compound & system & method & remark & integrated molar absorption coefficient summed over their IR stretching bands (after the step, field normal to the surface) [km/mol] \\
\hline
SiO$_2$(101) (α-cristobalite, 4.9 single silanols/nm²) & those unreacted O-H bonds that were held in place (3 per cell) around the step O-HfCl3* + HCOOH → O-HfCl2(O2CH)* + HCl (earlier: HfCl4 binds at O-H and loses Cl as HCl), 1.6 nm² cell & finite-field PBEsol & not checked against measurements; another conformer than in r2SCAN+rVV10; the product may have lower forms; each bond is taken as a local mode & 29 \\